Simulation summary

compound	space group	functional	result
CaIn₅O₈	No. 166	r2SCAN	crystal density 6.26 g/cm³; energy relative to competing phases 73 meV atom⁻¹; E_coh 4.57 eV per atom; density of states at the Fermi energy 0.08 per eV per atom
layered perovskite rubidium tetrafluoromanganate(II)	-	r²SCAN+U	largest atomic magnetic moment 4.25 Bohr magnetons; volume magnetization μ0M 0.00 T; energy change from FM to the most stable non-FM ordering -21 meV per magnetic atom